First-principles data

Pt2ZrTeSe5 [Cm] by optPBE-vdW -> volume 25.6 Å³/atom
Au₃Ni₁₂Co [P4/mmm], at the lattice parameters of CoNi₁₂Cu₃ by PET-OMat-S (machine-learned potential) -> bulk modulus 301 GPa
1T-PtS₂ [P-3m1], applied [1-100]–[0001] shear of +1.12% by PET-OMat-S+D3(BJ) (machine-learned potential) (remark: doubtful: it relaxed to a cell whose proportions differ from the given one's by over 8%) -> energy relative to the unstrained cell 0.241 meV/atom, shear stress 0.411 GPa
Co₂VTa₃ [Fmm2], uniaxial [001] strain of +0.5% by DFT (PBEsol) -> volume 14.4 Å³/atom
InMn₂CuS₄ [I-42m] by SevenNet-0 (machine-learned potential) -> shear modulus (Hill average) 14.85 GPa, Young's modulus (Hill average) 40.89 GPa, Poisson's ratio (Hill average) 0.377, longitudinal speed of sound in a polycrystal 4.356 km/s, transverse speed of sound in a polycrystal 1.934 km/s, elastic Debye temperature 232.7 K
FeZrScGe₂ [C2/m] by TM -> density of states within about 0.2 eV of the Fermi level 0.694 states/eV per atom
CIN [P4/nmm], at the lattice parameters of CBrN by DFT-LDA -> hole mass (harmonic mean over directions) 0.979 m_e
Al₆Si₅ [R-3c], pressurized to 10 GPa by DFT (r2SCAN) -> volume 17.4 Å³/atom
Cu₃MoS₄ [P-42m] by DFT (PBEsol) -> volume 18.2 Å³/atom
Mo₄Nb₂Ti [R3m] by PET-OMAD-S (machine-learned potential) -> elastic constant C11 252.2 GPa, elastic constant C12 141.4 GPa, elastic constant C13 141.7 GPa, elastic constant C33 281.1 GPa, elastic constant C44 -12.62 GPa
BaSbTe₂F [P4/mmm] by PET-MAD-S 1.6 (machine-learned potential) -> bulk modulus 47 GPa
Sc₃Mg₅ [Cmmm] by TM (remark: doubtful: it includes the strain energy of another functional's geometry) -> energy of formation -0.04 eV/atom